First-principles data

- LiBi in P4/mmm, no. 123, under 2 GPa: DFT-PBE (remark: without LO-TO splitting) ω_max(Γ) 284 cm^-1
- MnFeNi in Imm2, no. 44: MEAM (force field) (remark: without LO-TO splitting) ω_max(Γ) 233 cm^-1
- MgIr2O4 in Fd-3m, no. 227, (001)-plane biaxial strain: +3%, cell clamped out of plane: PET-OMAD-S (machine-learned potential) (remark: without LO-TO splitting) ω_max(Γ) 543 cm^-1
- L21 MnPd2Al: PET-OMat-S (machine-learned potential) (remark: without LO-TO splitting) ω_max(Γ) 242 cm^-1